Computed values

The etch step (*Ge)SiBr3 + HCl(g) → *GeH + SiBr3Cl(g) (HCl breaking the last Si-Ge back bond) on Ge(111) surface with each topmost Ge atom bonded to one H atom (1.25 nm² surface cell) was studied in r²SCAN+rVV10, where its out-of-plane dipole change per cell at the transition state (relative to the surface before reaction, positive outwards) equals -0.23 e Å, its transition-state Hirshfeld charge of the reacting germanium atom equals 0.07 e, its transition-state Hirshfeld charge of the reacting silicon atom equals 0.25 e, its transition-state Hirshfeld charge of the reacting chlorine atom equals -0.19 e, its transition-state Hirshfeld charge of the reacting hydrogen atom equals -0.03 e and its outward surface dipole change per cell from before to after the step, with any gas-phase product removed equals 0.18 e Å.
Within rev-vdW-DF2, CH on the (100) surface of rhodium is found to have a nearest surface Rh distance from adsorbate C of 2.09 Å and a length of the C–H bond in the adsorbed state of 1.11 Å.
the formation of MoP(PF3)3* and NH3* from Mo(NH3)P(PF3)3* on the Mo/N-terminated (001) facet of β-phase Mo2N was studied in harmonic transition-state theory on RPBE//rev-vdW-DF2 (remark: the program warned about an electronic state), where its log10 kb (s⁻¹ per site, unit coverages) at 300 °C equals 0.6.
A Ga atom (bonded to 5 O at 1.90 to 1.98 Å) in a-GaZnO (Ga:Zn = 5:1) (no defects, quench #3) was studied in HSE06 on r²SCAN geometries (remark: such values missed their lab check; a learned potential made the glass), where its ⁷¹Ga quadrupole coupling constant (C_Q) equals -14.3 MHz.
Within LAK with a full core hole on r²SCAN geometries, an O atom (of a hydroxyl; neighbours In at 2.17 Å (which has 5 O), In at 2.19 Å (6 O); H at 0.991 Å; 0.99 Å from the defect) at interstitial H (charge +1; as a hydroxyl; nearest metals In at 2.4 Å, In at 2.7 Å, In at 2.8 Å, In at 2.9 Å and In at 3.3 Å) in a-InZnO (In:Zn = 2:1) (broadened by 1 eV, energy scale aligned to the experimental peak of ZnO) (remark: such values missed their lab check; a learned potential made the glass) is found to have a photon energy at which the O K-edge absorption cross section first reaches 0.25 Mb of 533.17 eV, an E_centroid (O K-edge XAS, 528–548 eV) of 539.26 eV, a X-ray absorption peak energy Ep (O K edge, 1st of 2 peaks) of 536.8 eV and an O K-edge NEXAFS peak energy (2nd peak out of 2) of 538.7 eV.
In at the Σ11 (332)[1-10] symmetric tilt grain boundary in fcc Cu (substituting for Cu 1.4 Å from the boundary plane, one solute atom per 1.20 nm²) was studied in r2SCAN (remark: this method missed its lab check), where its energy change on moving the solute from a substitutional site in bulk Cu to the segregation site equals -0.16 eV.
Within HSE06, a silicon–silicon defect pair (Si_Hf–Si_Hf) in monoclinic hafnium dioxide in P21/c, No. 14 (charge -1, spin 1/2, about C1 symmetry, nucleus: Si with 3 O at 1.67 to 1.70 Å, part of the defect and with the most spin) (remark: this charge is never the stable one; the isotropic part lacks core polarization) is found to have an isotropic hyperfine constant a(²⁹Si) of -1654 MHz and a ²⁹Si anisotropic hyperfine parameter b (with A∥ = a + 2b) of -59.4 MHz.
Within r²SCAN ΔSCF on r²SCAN+rVV10 geometries, a Br atom (bonded to H, and to Ga of the surface) of intact adsorbed HBr on clean GaN(10-10) (coverage 1.01 × 10¹⁴ cm⁻²) (remark: its lab check passed, but had no case like this; at best metastable, as a reacted form is lower) is found to have a Br 3d5/2 BE (vs. E_vac of the adsorbate-free surface, one-point calibration to experiment) of 76.61 eV.
The band of the Si-O stretch of OH bonded to Si (the lower in wavenumber of 2 such; one mode per cell) at the reacting site after the step O-H* + SiMe3(NC4H8) → O-SiMe2(NC4H8)* + CH4 on OH-terminated amorphous SiO2 (4.1 OH nm⁻²) (cell area 1.5 nm²) was studied in rev-vdW-DF2 (remark: not checked against measurements; one small patch, and a learned potential made the glass; the product may have lower forms), where its IR band intensity per simulation cell (electric field along the surface normal) equals 6.8 km/mol.
Within r²SCAN on HSE06 geometries, a hafnium–vacancy defect pair (Hf_Al–V_Al) in sapphire (aluminium oxide) (charge 0, spin 1, about C1 symmetry, nucleus: O with 3 Al at 1.88 to 1.95 Å, with the most spin) (remark: in a test radical the isotropic part was over 25% off the all-electron value) is found to have an isotropic ¹⁷O HFCC of -46.5 MHz and a ¹⁷O dipolar hyperfine coupling T (A∥ = a_iso + 2T) of -56.7 MHz.
Within r²SCAN+rVV10, the band of the antisymmetric C-H stretch of CH3 bonded to three Mo (one mode per cell) at the reacting site before the step Me* → CH2* + H* (earlier: Me is adsorbed alone) on bare Mo(110) (1.1 nm² cell) is found to have a bond length averaged over the stretching bonds of 1.121 Å and a longitudinal Cartesian force constant between the bonded atoms of 23.5 eV/Å².
Interstitial H (charge -1; with two electrons trapped on metals) in low-density amorphous InGaZnO4 (4.75 g/cm³) was studied in r2SCAN (remark: not checked against measurements; a learned potential made the glass; without the cell's charged background, about 0.2 eV higher per unit of positive charge; with the core hole its sign may differ; some sites may ionize in a larger cell; some sites aren't minima in HSE06; some sites include a lasting rearrangement of the glass; most sites are probably less stable than at charge +1), where its initial-state O 1s binding energy shift (averaged over non-hydroxyl O within 4 Å of the defect, relative to the same atoms in the defect-free structure, mean of 34 sites) equals -0.11 eV, its initial-state O 1s ⟨EB(with defect) − EB(without defect)⟩ over the same non-OH O atoms within 4 Å of the defect (minimum of 34 sites) equals -0.40 eV and its initial-state O 1s binding energy shift (averaged over non-hydroxyl O within 4 Å of the defect, relative to the same atoms in the defect-free structure, maximum of 34 sites) equals 0.23 eV.